loss of one H atom from adsorbed CH2C(O)CCHCHC to the Rh(211) surface, leaving CHC(O)CCHCHC* and H*
functional: harmonic transition-state theory on RPBE//rev-vdW-DF2
log10 k_fwd (s⁻¹) at 200 °C: 4.4
log10 k_fwd (s⁻¹) at 300 °C: 5.9
log10 k_fwd (s⁻¹) at 400 °C: 7.0
log10 of the site-normalized backward rate constant in s⁻¹ at unit coverages, 300 °C: 6.2